Simulation summary

NaRhSe₂ (space group R-3m)
functional: DFT-LDA
lowest optical phonon at the zone centre (negative if imaginary): 124.5 cm⁻¹

Al₂BNP₂ (space group Cm)
functional: DFT (PBEsol)
remark: doubtful: the gap is so narrow that the bands may be crossed or inverted
calculated smallest direct gap: 0.221 eV

Mg₂Zn₃SSe₄ (space group R3m)
functional: r2SCAN meta-GGA
lattice constant a: 4.033 Å
lattice constant c: 49.77 Å
density: 4.211 g/cm³
mean distance to the nearest neighbour: 2.446 Å
shortest distance from Zn to its first shell of neighbours: 2.333 Å
longest distance from Zn to its first shell of neighbours: 2.470 Å

Sc3TeS2 (space group P-3m1), at 1 GPa
functional: r²SCAN+D3(BJ)
volume: 21.9 Å³/atom

CoSnH₆ (space group R-3)
functional: PBEsol+DMFT
largest lasting moment of a d shell in the paramagnet: 0.063 μB
largest instantaneous moment of a d shell: 1.202 μB
mass enhancement of the quasiparticles: 1.144

CrRhPd₆ (space group P4/mmm), -1% biaxial strain parallel to (110)
functional: r²SCAN+rVV10
remark: doubtful
calculated band gap: 0.00 eV

TaCr₂AlC₂ (space group P6₃/mmc)
functional: AM05
remark: doubtful: it includes the strain energy of another functional's geometry
formation energy: -0.28 eV/atom

CdTiSeO₆ (space group P-31c)
functional: DFT (PBEsol)
calculated smallest direct gap: 1.885 eV

Ta8Cr (space group I4/mmm)
functional: PET-OMat-S (machine-learned potential)
shear modulus (Hill average): 39.67 GPa
Young's modulus (Hill average): 111.3 GPa
elastic constant C11: 253.7 GPa
elastic constant C12: 155.5 GPa
elastic constant C13: 162.4 GPa
elastic constant C33: 258.6 GPa

Au₂InSn (space group P4/mmm)
functional: r2SCAN meta-GGA
formation energy: -0.01 eV/atom

Ca₂MoSeO₈ (space group I-4), sheared by +1.8% between the [110] and [001] axes
functional: DD-RSH-CAM
calculated band gap: 7.25 eV

SrP₃ (space group C2/m), at p = 2 GPa
functional: WC
volume: 20.7 Å³/atom

cubic barium titanium oxide, sheared by +1.5% between the [001] and [110] axes
functional: r2SCAN meta-GGA
energy relative to the unstrained cell: 1.206 meV/atom
shear stress: 1.987 GPa

YIr₂Zn₃ (space group P6/mmm)
functional: r²SCAN+rVV10
density of states within about 0.2 eV of the Fermi level: 0.856 states/eV per atom

Li₄SnSiS₆ (space group P1)
functional: PET-OMAD-S (machine-learned potential)
volume: 20.4 Å³/atom

Sc₂In₃Ga₂N₇ (space group I4mm), at p = 4 GPa
functional: r2SCAN meta-GGA
volume: 11.3 Å³/atom